HSE06 predicts that Mg₃PtZn₃Ge₂ in #189 has an incompressibility of 77 GPa.
PBEsol gives LaMg in #74 a formation energy per atom of -0.07 eV/atom. Experimentally, LaMg (ζ) has a formation enthalpy of -18 kJ/mol.
r2SCAN gives ordered Si₀.₃₇₅Ge₀.₆₂₅ in #215 a maximum phonon frequency at Γ (simulation cell) of 408.1 cm⁻¹ and a mixing energy relative to Ge and Si in the Fd3̄m structure of 12.02 meV atom⁻¹.
PBEsol gives AlHfNbO₆ in #163 an elastic stiffness c13 of 122.0 GPa, an elastic stiffness c33 of 264.8 GPa, an elastic stiffness c44 of 105.2 GPa, a Voigt-Reuss-Hill Poisson ratio ν_VRH of 0.282, a polycrystalline longitudinal sound velocity of 7.097 km/s and an aggregate shear-wave velocity VS of 3.908 km/s.